Calculated properties

formula & symmetry & functional & remark & energy of mixing from La3Cu2 and La3Ni2 in the I4/mmm structure [meV/atom] \\
\hline
NiCu₃La₆ & Amm2, #38 & r2SCAN meta-GGA & doubtful: the cell and its end members may not have kept one structure & 0.810 \\